Computed values

formula; space group; case; method; remark; result
dissociative electron ionisation of an isolated HfBr molecule into Hf⁺, neutral Br and 2 outgoing electrons; -; -; B2GP-PLYP-D3(BJ)//ωB97X-D3(BJ); "not checked against measurements; includes a large, rough spin-orbit shift; spin-contaminated; an atom's spin-orbit lowering may be too small"; thermochemical threshold energy at 0 K 10.90 eV
In-Ga-Zn oxide (amorphous, 3:1:1 metal atomic ratio); -; "O atom (neighbours In at 2.11 Å (which has 5 O), In at 2.13 Å (6 O), In at 2.26 Å (7 O), In at 2.31 Å (6 O); 2.81 Å from the defect) at an O vacancy (charge +1; the missing O was bonded to 3 In; nearest metals In at 2.0 Å, In at 2.1 Å, In at 2.3 Å, In at 3.3 Å and Ga at 3.6 Å)"; r²SCAN; "a learned potential made the glass; it may ionize in a larger cell; this form is never the stable one in HSE06"; "net s spin on the atom (in its PAW sphere) 0.003 electrons; net p spin on the atom (in its PAW sphere) 0.024 electrons"
Pt-Al compound PtAl2; Fm-3m, cubic; F at a vacancy trap on the Pt sublattice, F in 2-fold Al coordination; r²SCAN; -; "shortest F-Al distance 1.88 Å; distance of F from the nearest ideal Pt site (a vacated one) 1.15 Å"
intralayer H interstitial in free-standing monolayer 2H-MoTe2; -; -; rev-vdW-DF2; not checked against measurements; binding energy of the free neutral atom to the sheet (positive if bound) 1.66 eV
palladium gallium arsenide (Pd5GaAs); P4/mmm, tetragonal; structure optimized with r2SCAN; r²SCAN; -; "product ρλ of resistivity and mean free path (constant mean free path, along a) 41.1 ×10⁻¹⁶ Ω m²; product ρλ of resistivity and mean free path (constant mean free path, along c) 31.6 ×10⁻¹⁶ Ω m²; product ρλ of resistivity and mean free path (constant mean free path, from the conductivity's mean over directions) 37.3 ×10⁻¹⁶ Ω m²"
aqueous [In(C3H2O4)(H2O)4]⁺; -; "octahedral, singlet, ligand bound by 2 carboxyl O; ligand, in any protonation state: malonate"; B3LYP-D4/C-PCM with no outer waters; -; highest harmonic wavenumber 3799 cm-1
gaseous trimethoxy(propyl)silane (Si(nPr)(OMe)3); -; C atom (bonded to 3 H and C), isolated molecule; PBEsol ΔSCF on r2SCAN+rVV10 geometries; -; "core-level C 1s binding energy (from the vacuum level, calibrated to one measured line) 290.46 eV; core-level C 1s binding-energy shift (relative to C bonded to 4 H in gaseous CH4) -0.38 eV"
diamond cubic Si; -; C(Si)–Co(i), charge 0, C2v symmetry, atom: the defect's C, with 4 Si as neighbours; r²SCAN; further local modes may be missing; "single-atom (Einstein) wavenumber (stiffest axis, with all other atoms held) 588 cm-1; single-atom (Einstein) wavenumber (middle axis, with all other atoms held) 580 cm-1; single-atom (Einstein) wavenumber (softest axis, with all other atoms held) 549 cm-1"
amorphous WO3 with 4.1 OH/nm² (model of the native oxide on W); -; reaction O-H* + Mo(C6H6)2 → O-Mo(C6H6)(C6H6·H)*, A = 1.46 nm² per cell; optB88-vdW//r2SCAN+rVV10; "not checked against measurements; a structure isn't fully relaxed; one patch of a glass that a learned potential made"; reaction energy (from the separated reactants to the adsorbed products) -1.29 eV
H_i near the SiO2/Si0.75Ge0.25(110) interface, Si0.75Ge0.25 coherently strained to Si; -; z = 5.2 Å into a-SiO2 (z = 0 at interface 2), nearest bonded atoms 1 O at q = +1 and 1 Si at q = -1; HSE; "one site in one model; a metastable level; this method missed its lab check"; "transition level above valence band of Si0.75Ge0.25 (0/-1) 0.38 eV; transition level below conduction band of Si0.75Ge0.25 (0/-1) 0.52 eV; transition level above valence band of amorphous SiO2 (0/-1) 4.24 eV; transition level below conduction band of amorphous SiO2 (0/-1) 3.23 eV"
Cu; Fm-3m; Mg-N pair (Mg on Cu's site and interstitial N), 108-site supercell, 4.05 Å apart, sharing 1 host neighbour, N beside 6 Cu; r²SCAN; -; "change in the relaxation volume on pairing 0.4 Å³; largest displacement of a host atom 0.15 Å; Bader charge of Mg 1.53 e; shortest Mg-Cu distance 2.53 Å; displacement of Mg off the lattice site 0.03 Å; Bader charge of N -1.21 e"
beta-Si3N4; P63/m, hexagonal; Cd(Si) center, μ_tot(q = +1) = 1 μB, μ_tot(q = 0) = 2 μB; HSE; the spin is unsure; "transition level above valence band (+1/0) 0.19 eV; transition level below conduction band (+1/0) 5.58 eV"
Fe adatom on a free-standing 1T-TiS2 monolayer with a nearest-neighbour S divacancy across the layer, one vacancy in the top and one in the bottom face; -; at the saddle point for penetration through the sheet; r2SCAN+rVV10; -; deformation energy of the sheet 0.39 eV
methylated amorphous SiO2 with 2.8 Si-CH3/nm² and 1.4 OH/nm² (model of SiOCH); -; butyltrihydroxysilane adsorbed, A = 1.45 nm² per cell; transition-state theory on rev-vdW-DF2//r2SCAN+rVV10; "not checked against measurements; one patch of a glass that a learned potential made; the slab may have a lower form"; "Arrhenius activation energy of molecular desorption (250 °C) 0.95 eV; log10 of the rate constant of molecular desorption in s⁻¹ (150 °C) 8.5; log10 of the rate constant of molecular desorption in s⁻¹ (250 °C) 10.7; log10 of the rate constant of molecular desorption in s⁻¹ (350 °C) 12.1; log10 of the rate constant of molecular desorption in s⁻¹ (450 °C) 13.2"
SiH3F(a) → SiH2F(a) + H(a) on the Si-terminated (112) face of the tetragonal polymorph of MoSi2; -; -; harmonic transition-state theory on r2SCAN+rVV10//rev-vdW-DF2; the same calculation in rev-vdW-DF2 missed its lab check on barriers; "log10 of the forward rate constant in s⁻¹ (200 °C) 8.8; log10 of the forward rate constant in s⁻¹ (300 °C) 9.2; log10 of the forward rate constant in s⁻¹ (400 °C) 9.6; log10 of the backward rate constant in s⁻¹ (300 °C, per site at unit coverages) -0.2; log10 of the reaction probability per collision from the gas (300 °C) -3.2"
BCl3 on fluorinated monoclinic HfO2(001) with F_br at 7.6 nm⁻²; -; molecular adsorption, coverage 0.95 nm⁻²; r2SCAN+rVV10; "partly dissociated, with a bond stretched by over 18%; one of several forms of this termination; the surface is metastable, as it has a lower form"; "shortest bond from adsorbate Cl to surface Hf 2.55 Å; shortest bond from adsorbate B to surface O 1.45 Å; largest change in B-Cl bond length on adsorption 0.380 Å"
otherwise H-passivated Si(001)-2×1 surface; -; reaction SiH3Cl(g) → SiH3* + Cl* (dissociative adsorption) at neighbouring atoms of two dimers in one row (bare Ge and bare Ge), A = 2.36 nm² per surface cell; transition-state theory on r2SCAN+rVV10; this method missed its lab check on barriers; "log10 of the rate of crossing the barrier in s⁻¹ (from the gas at 1 Torr, per free site, 400 °C) 3.2; log10 of the rate of crossing the barrier in s⁻¹ (from the gas at 1 Torr, per free site, 600 °C) 3.0; log10 of the rate of crossing the barrier in s⁻¹ (from the gas at 1 Torr, per free site, 800 °C) 2.9; log10 of the rate of crossing the barrier in s⁻¹ (from the gas at 1 Torr, per free site, 1000 °C) 2.8; log10 of the rate constant of crossing the barrier in s⁻¹ (from the adsorbed state, 400 °C) 11.0; log10 of the rate constant of crossing the barrier in s⁻¹ (from the adsorbed state, 600 °C) 11.2"
amorphous hydrogenated silicon carbonitride (a-SiCN:H) containing 39 at.% hydrogen (Si36N22C28H54 model); -; reaction Si-C + HF → Si-F + H-C of one molecule with one Si-C bond, scission of a representative 1.89 Å bond, with 3 N and 1 C around the attacked silicon and 2 H and 2 Si around the leaving carbon, whose other bonds lie 107°, 110° and 115° from it; rev-vdW-DF2 on r2SCAN+rVV10 geometries; "not checked against measurements; the glass is a bond-switching model"; energy of the molecule beside the bond before it reacts (relative to the free gas and the empty glass) -0.36 eV
gas-phase reaction Y(hfac)3 + H2O → Y(OH)(hfac)2 + Hhfac; -; hfac: hexafluoroacetylacetonato; ωB97M-V//PBE0-D3(BJ); not checked against measurements; "reaction enthalpy at 298 K 108.1 kJ/mol; Gibbs energy of reaction at 298 K and 1 bar 92 kJ/mol; Gibbs energy of reaction at 500 K and 1 bar 78 kJ/mol; Gibbs energy of reaction at 700 K and 1 bar 64 kJ/mol"
4H-SiC; P63mc, hexagonal; V(Si) center, 4H polytype, charge -3, spin 1/2, on the quasi-cubic site of Si, about Cs symmetry, nucleus: Si with 4 C at 1.84 to 1.90 Å, 1.84 Å from the atom with the most spin; DD-PBE0 on HSE06 geometries; -; net spin on the atom (in its Voronoi cell) 0.013 electrons
the reaction Ti(C6H6)* → Ti* + C6H6* on Al-terminated γ-TiAl(110); -; -; harmonic transition-state theory on RPBE//rev-vdW-DF2; -; log10 of the backward rate constant in s⁻¹ (300 °C, per site at unit coverages) 9.0
In-Ga-Zn oxide (amorphous, 2:1:3 metal atomic ratio); -; "O atom (neighbours Ga at 1.87 Å (which has 4 O), In at 2.15 Å (6 O), In at 2.19 Å (5 O), In at 2.62 Å (5 O); 2.85 Å from the defect) at interstitial H (charge -1; as H on metal; nearest metals In at 1.7 Å, Ga at 2.6 Å, Zn at 2.7 Å, Ga at 2.8 Å and Zn at 3.1 Å)"; r²SCAN; "not checked against measurements; a learned potential made the glass; usually not the lowest form at this charge; includes a lasting rearrangement of the glass; without the cell's charged background, about 0.2 eV higher per unit of positive charge; with the core hole its sign may differ"; "initial-state O 1s binding-energy shift (relative to its element's mean in the defect-free film) 0.37 eV; initial-state O 1s binding-energy shift (relative to the same atom without the defect) 0.32 eV"
splitting of cyclo[CH(SiCl3)CHCHCHCH] into cyclo[CH(SiCl2)CHCHCHCH] and atomic chlorine on silicon-terminated MnP-type RhSi(011) (all species adsorbed, axes b < a < c); -; -; optB88-vdW//rev-vdW-DF2; not checked against measurements; reaction energy (each species adsorbed separately) -1.54 eV
In-Ga-Zn oxide (amorphous, 1:4:1 metal atomic ratio); -; "O atom (bonded to 3 Ga and 1 Zn; 3.10 Å from the defect) at interstitial H (charge -1; as H on metal; nearest metals Zn at 1.6 Å, Ga at 1.8 Å, Ga at 2.7 Å, Ga at 3.4 Å and Ga at 3.4 Å)"; r²SCAN; "not checked against measurements; a learned potential made the glass; usually not the lowest form at this charge; without the cell's charged background, about 0.2 eV higher per unit of positive charge; with the core hole its sign may differ"; "initial-state O 1s binding-energy shift (relative to its element's mean in the defect-free film) 0.09 eV; initial-state O 1s binding-energy shift (relative to the same atom without the defect) -0.16 eV"
In-Ga-Zn oxide (amorphous, 2:3:1 metal atomic ratio); -; "O atom (bonded to 3 In and 1 Ga; to 2 In and 1 Ga without the defect; 2.85 Å from the defect) at an O vacancy (charge 0; the missing O was bonded to 1 In and 2 Ga; nearest metals In at 1.4 Å, Ga at 2.0 Å, Ga at 2.5 Å, Zn at 3.5 Å and Ga at 3.5 Å)"; r²SCAN; "such values missed their lab check; a learned potential made the glass"; "quadrupole coupling C_Q of ¹⁷O 4.63 MHz; field-gradient asymmetry η 0.30"
gas-phase reaction WCl5 + C6H5OH → W(OC6H5)Cl4 + HCl; -; "second reactant: a molecular model of a phenolic hydroxyl; surface modeled: an oxidised carbon mask, or a resist"; PBE0-D3(BJ)//ωB97X-D3(BJ); "not checked against measurements; strong spin-orbit coupling is left out"; activation enthalpy at 298 K (from separated reactants, doublet path) 0.8 kJ/mol
H-containing amorphous SiBCN (8 at.% H, simulated as Si28B24N54C8H10); -; reaction B-N + NH3 → B-NH2 + H-N of one molecule with one B-N bond, single representative site, bond length 1.58 Å, nearest neighbors 3 N for the attacked B and 3 B and 1 Si for the leaving N, whose other bonds lie at 103°, 106° and 136° to the breaking bond; transition-state theory on r2SCAN+rVV10; "not checked against measurements; the glass is a bond-switching model; other bonds change too; this glass's gap and easiest reactions may be those of defects; may be several orders of magnitude too high; no tunnelling or back reaction"; log10 of the rate per bond in s⁻¹ (in equilibrium with the gas at 1 bar, 25 °C) -27.3
isolated system of one neutral carbon atom and one neutral cadmium atom; -; lowest electronic state found, classical scattering, repulsive part of the potential, C projectile on a stationary Cd target, lab-frame energy; scalar-relativistic r2SCAN; not checked against measurements; "nuclear stopping cross section (at 111 eV) 50.1 eV Å²; nuclear stopping cross section (at 332 eV) 87.1 eV Å²; nuclear stopping cross section (at 1107 eV) 142 eV Å²; nuclear stopping cross section (at 3321 eV) 185 eV Å²"
In-Ga-Zn oxide (amorphous, 1:3:2 metal atomic ratio); -; "O atom (bonded to 2 Ga and 1 Zn; 3.25 Å from the defect) at an O vacancy (charge 0; the missing O was bonded to 3 Ga; nearest metals Ga at 1.4 Å, Ga at 1.7 Å, Ga at 2.1 Å, Ga at 3.5 Å and Ga at 3.5 Å)"; r²SCAN; "such values missed their lab check; a learned potential made the glass"; "quadrupole coupling C_Q of ¹⁷O 6.06 MHz; field-gradient asymmetry η 0.66"
atomic oxygen occupying a subsurface interstice of aluminum/rhodium-terminated RhAl(110); -; least tightly bound of 8 adsorbed O per cell (10.6 per nm²), incorporated at its most favorable site up to 2.15 Å into the slab, with the others kept on the surface; rev-vdW-DF2; "the layer reconstructs the surface, and other reconstructions may be lower; a whole plane shifted sideways, so it may depend on the slab's size; metastable, as a structure with another adatom moved lies lower"; "vibrational frequency of O in the fixed host (lowest of three modes) 285 cm⁻¹; vibrational frequency of O in the fixed host (middle of three modes) 428 cm⁻¹; vibrational frequency of O in the fixed host (highest of three modes) 556 cm⁻¹"
amorphous-phase Ta2O5; -; one H2O molecule, bottleneck of one cell, ring = 6 Ta + 6 O, d(bottleneck center–nearest atom) = 2.34 Å in the unperturbed host, guest–host d_min = 1.69 Å for H···O; r2SCAN+rVV10; "a learned potential made the glass; for the intact gas, which may also react with the glass"; "length of the hop over the barrier 2.6 Å; largest net move of an atom of the glass in the hop over the barrier 0.4 Å; barrier of that single hop from its shallower side (at coarser settings) 0.58 eV; barrier of that single hop from its deeper side (at coarser settings) 0.62 eV"
wz-AlN:Zn,Ti with 16.7% Zn and 16.7% Ti as percentages of all cation sites; -; (0001) layer biaxially strained by -2%, one Al32Zn8Ti8N48 quasirandom cell, no configurational averaging; r²SCAN; not checked against measurements; "lattice constant a 3.105 Å; lattice constant c 5.116 Å"